Simulation summary

rev-vdW-DF2//r2SCAN+rVV10 predicts that tricarbonyl(trimethylenemethane)ruthenium adsorbed on a full inhibitor layer of (dimethylamino)trimethylsilane (bound by SiMe3(NMe2) + H* → SiC3H9* + C2H7N; 3.1 per nm²) on hydroxylated monoclinic HfO₂(-111) surface with 2.3 terminal and 2.3 bridging OH groups per nm² (1.31 nm² periodic slab model) (remark: not checked against measurements) has a molecular E_ads, negative for exothermic adsorption of -0.36 eV.

transition-state theory on r2SCAN+rVV10 gives the reaction [C6H12BO2]* + Hf(NMe2)4 → NMe2* + [C6H12BO2]Hf(NMe2)3* (Hf(NMe2)4 = tetrakis(dimethylamido)hafnium) at a full inhibitor layer of pinacolborane (bound by HBpin → BC6H12O2* + ½ H2; 2.7 per nm²) on clean W(110) surface (in-plane cell area 1.48 nm², pressure of the gas 10 Pa) (remark: not checked against measurements; from a constrained structure, not a true saddle; the final products' energy is unknown; with estimated vibrations) a log10 of the net rate per site in s⁻¹ at 150 °C, ignoring competing reactions of -53.0, a log10 of the net rate per site in s⁻¹ at 250 °C, ignoring competing reactions of -44.2 and a log10 of the net rate per site in s⁻¹ at 350 °C, ignoring competing reactions of -38.1.

transition-state theory on optB88-vdW//r2SCAN+rVV10 gives the reaction O-H* + Ni(dmap)2 → O-Ni(dmap)* + Hdmap (Ni(dmap)2 = bis(1-dimethylamino-2-propoxo)nickel) at a full inhibitor layer of (dimethylamino)trimethylsilane (bound by SiMe3(NMe2) + H* → SiC3H9* + C2H7N; 2.8 per nm²) on amorphous SiO2 with 4.1 OH per nm² (1.45 nm² cell, gas at 10 Pa) (remark: not checked against measurements; crowded by its periodic images; from a constrained structure, not a true saddle; its electronic state is in doubt; one patch of a glass that a learned potential made; the slab has a lower form; with estimated vibrations) a log10 of the surface reaction rate constant relative to the adsorbed state, k in s⁻¹, T = 250 °C of -21.9.

transition-state theory on rev-vdW-DF2//r2SCAN+rVV10 predicts that the reaction MoOCl4 → MoOCl3* + Cl* at a full inhibitor layer of 3-hexyne (bound by hexyne → C6H9* + ½ H2; 2.8 per nm²), less one molecule per cell, on clean TiN (100) facet (in-plane cell area 1.78 nm², pressure of the gas 10 Pa) (remark: not checked against measurements; its electronic state is in doubt; with estimated vibrations) has an Arrhenius activation energy of the reaction from the adsorbed state at 400 °C of 0.62 eV, a log10 of the surface reaction rate constant relative to the adsorbed state, k in s⁻¹, T = 400 °C of 8.6, a log10 of the backward rate constant (s⁻¹) at 400 °C of 11.3 and a log10(forward TOF / s⁻¹) at 400 °C, without the back reaction of 4.1.

transition-state theory on rev-vdW-DF2//r2SCAN+rVV10 gives the reaction HfCl4 → HfCl3* + Cl* at a full inhibitor layer of aniline (bound by aniline → C6H6N* + ½ H2; 3.3 per nm²), less one molecule per cell, on clean Ru(10-10) surface (in-plane cell area 0.92 nm², pressure of the gas 10 Pa) (remark: not checked against measurements; its electronic state is in doubt; r2SCAN+rVV10's magnetism here may be an artefact; the product can fall back, so it assumes a further step that takes 1 s; with estimated vibrations) a log10 of the net rate per site in s⁻¹ at 150 °C, ignoring competing reactions of 4.1, a log10 of the net rate per site in s⁻¹ at 250 °C, ignoring competing reactions of 3.4 and a log10 of the net rate per site in s⁻¹ at 350 °C, ignoring competing reactions of 0.9.

r2SCAN+rVV10 predicts that the reaction Hf(NMe2)4 → Hf(NMe2)3* + NMe2* (Hf(NMe2)4 = tetrakis(dimethylamido)hafnium) at a full inhibitor layer of aniline (bound by aniline → C6H6N* + ½ H2; 3.9 per nm²), less one molecule per cell, on clean Cu(100) surface (1.01 nm² periodic slab model) has a Bader partial charge on the reacting Hf atom in the transition-state structure of 2.42 e and a Bader partial charge on the reacting N atom in the transition-state structure of -1.18 e.